Calculated properties

Mg3CdTe4 in P-43m, interstitial O atom (O_i), ordered alloy by DFT-HSE06 -> distance from the O atom to its nearest neighbour, Te (charge +1) 1.96 Å, distance from the O atom to its nearest neighbour, Mg (charge 0) 1.94 Å